PET-OMat-S (machine-learned potential) gives HfPd6Ge3Si3 [P-6m2] a formation energy of -0.3 eV per atom.
LDA gives Si3C2Ge [P3m1] (remark: doubtful: it includes the strain energy of another functional's geometry) a formation energy of 0.1 eV per atom.
PBE predicts that CsRbTiBr3I3 [C2] has a formation energy of -1.6 eV per atom.
MACE-MPA-0 (machine-learned potential) gives Ti2BiAlO6 [P4/mmm] a formation energy of -2.1 eV per atom.